Within r2SCAN + SOC, Cs₂MgHF₃ in Immm is found to have a spin splitting of the valence band of 0.00 meV, a spin-splitting parameter α of the valence band of 0.00 eV Å, a SOC-induced conduction-band spin splitting of 0.00 meV and a conduction-band spin-splitting coefficient α of 0.00 eV Å. C₁₅H₁₃ClN₄O₄ in P-1 was studied in r2SCAN + SOC, where its spin splitting of the valence band equals 0.00 meV, its spin-splitting parameter α of the valence band equals 0.00 eV Å, its SOC-induced conduction-band spin splitting equals 0.00 meV and its conduction-band spin-splitting coefficient α equals 0.00 eV Å. Within r2SCAN + SOC, RbTlSe₂ in I4/mcm is found to have a spin splitting of the valence band of 0.00 meV, a spin-splitting parameter α of the valence band of 0.00 eV Å, a SOC-induced conduction-band spin splitting of 0.00 meV and a conduction-band spin-splitting coefficient α of 0.00 eV Å. C₁₀H₁₀F₂O₄S₂ in P-1 was studied in r2SCAN + SOC, where its spin splitting of the valence band equals 0.00 meV, its spin-splitting parameter α of the valence band equals 0.00 eV Å, its SOC-induced conduction-band spin splitting equals 0.00 meV and its conduction-band spin-splitting coefficient α equals 0.00 eV Å. Within r2SCAN + SOC, NH₄Sn(HPO₄)F in Pnma is found to have a spin splitting of the valence band of 0.00 meV, a spin-splitting parameter α of the valence band of 0.00 eV Å, a SOC-induced conduction-band spin splitting of 0.00 meV and a conduction-band spin-splitting coefficient α of 0.00 eV Å. CsB3O5 in P212121 was studied in r2SCAN + SOC, where its spin splitting of the valence band equals 8 meV and its SOC-induced conduction-band spin splitting equals 0.00 meV. Within r2SCAN + SOC, LiZrRhGe in F-43m is found to have a spin splitting of the valence band of 0.00 meV, a spin-splitting parameter α of the valence band of 0.07 eV Å, a SOC-induced conduction-band spin splitting of 0.00 meV and a conduction-band spin-splitting coefficient α of 0.07 eV Å. Within r2SCAN + SOC, Cs₆GaSb₃ in P2₁/m is found to have a spin splitting of the valence band of 0.00 meV, a spin-splitting parameter α of the valence band of 0.00 eV Å, a SOC-induced conduction-band spin splitting of 0.00 meV and a conduction-band spin-splitting coefficient α of 0.00 eV Å. KGaCl₄ in Pnna was studied in r2SCAN + SOC, where its spin splitting of the valence band equals 0.00 meV, its spin-splitting parameter α of the valence band equals 0.00 eV Å, its SOC-induced conduction-band spin splitting equals 0.00 meV and its conduction-band spin-splitting coefficient α equals 0.00 eV Å. K₃Ac(BO₃)₂ in P-3m1 was studied in r2SCAN + SOC, where its spin splitting of the valence band equals 0.00 meV, its spin-splitting parameter α of the valence band equals 0.00 eV Å, its SOC-induced conduction-band spin splitting equals 0.00 meV and its conduction-band spin-splitting coefficient α equals 0.00 eV Å. N2O3 in P212121 was studied in r2SCAN + SOC, where its spin splitting of the valence band equals 1 meV and its SOC-induced conduction-band spin splitting equals 0.00 meV. C₁₀H₂₁Br₂N₃ in P2₁ was studied in r2SCAN + SOC, where its spin splitting of the valence band equals 18 meV and its SOC-induced conduction-band spin splitting equals 0.00 meV. BaSr₂AlO₄F in I4/mcm was studied in r2SCAN + SOC, where its spin splitting of the valence band equals 0.00 meV, its spin-splitting parameter α of the valence band equals 0.00 eV Å, its SOC-induced conduction-band spin splitting equals 0.00 meV and its conduction-band spin-splitting coefficient α equals 0.00 eV Å. Within r2SCAN + SOC, Na₂Se·5H₂O in Cmcm is found to have a spin splitting of the valence band of 0.00 meV, a spin-splitting parameter α of the valence band of 0.00 eV Å, a SOC-induced conduction-band spin splitting of 0.00 meV and a conduction-band spin-splitting coefficient α of 0.00 eV Å. Within r2SCAN + SOC, KPtPS4 in I4/mcm is found to have a spin splitting of the valence band of 0.00 meV, a spin-splitting parameter α of the valence band of 0.00 eV Å, a SOC-induced conduction-band spin splitting of 0.00 meV and a conduction-band spin-splitting coefficient α of 0.00 eV Å. Within r2SCAN + SOC, Rb2Sr2US6 in C2/m is found to have a spin splitting of the valence band of 0.00 meV, a spin-splitting parameter α of the valence band of 0.00 eV Å, a SOC-induced conduction-band spin splitting of 0.00 meV and a conduction-band spin-splitting coefficient α of 0.00 eV Å. Within r2SCAN + SOC, Ca₃Rh(CN)₃ in P6₃/m is found to have a spin splitting of the valence band of 0.00 meV, a spin-splitting parameter α of the valence band of 0.00 eV Å, a SOC-induced conduction-band spin splitting of 0.00 meV and a conduction-band spin-splitting coefficient α of 0.00 eV Å. Within r2SCAN + SOC, C₁₄H₂₀ClIrN₂S in P-1 is found to have a spin splitting of the valence band of 0.00 meV, a spin-splitting parameter α of the valence band of 0.00 eV Å, a SOC-induced conduction-band spin splitting of 0.00 meV and a conduction-band spin-splitting coefficient α of 0.00 eV Å. C₃H₉Al₃NO₁₄P₃ in Cc was studied in r2SCAN + SOC, where its spin splitting of the valence band equals 0.00 meV and its SOC-induced conduction-band spin splitting equals 0.00 meV. C₂H₇AsO₂ in C2/c was studied in r2SCAN + SOC, where its spin splitting of the valence band equals 0.00 meV, its spin-splitting parameter α of the valence band equals 0.00 eV Å, its SOC-induced conduction-band spin splitting equals 0.00 meV and its conduction-band spin-splitting coefficient α equals 0.00 eV Å. YAsO4 in P21/c was studied in r2SCAN + SOC, where its spin splitting of the valence band equals 0.00 meV, its spin-splitting parameter α of the valence band equals 0.00 eV Å, its SOC-induced conduction-band spin splitting equals 0.00 meV and its conduction-band spin-splitting coefficient α equals 0.00 eV Å. Within r2SCAN + SOC, Sr₂SF₂ in P-3m1 is found to have a spin splitting of the valence band of 0.00 meV, a spin-splitting parameter α of the valence band of 0.00 eV Å, a SOC-induced conduction-band spin splitting of 0.00 meV and a conduction-band spin-splitting coefficient α of 0.00 eV Å. Within r2SCAN + SOC, K2NiSb2 in Cmcm is found to have a spin splitting of the valence band of 0.00 meV, a spin-splitting parameter α of the valence band of 0.00 eV Å, a SOC-induced conduction-band spin splitting of 0.00 meV and a conduction-band spin-splitting coefficient α of 0.00 eV Å. Ba2Zr3O8 in C2/m was studied in r2SCAN + SOC, where its spin splitting of the valence band equals 0.00 meV, its spin-splitting parameter α of the valence band equals 0.00 eV Å, its SOC-induced conduction-band spin splitting equals 0.00 meV and its conduction-band spin-splitting coefficient α equals 0.00 eV Å.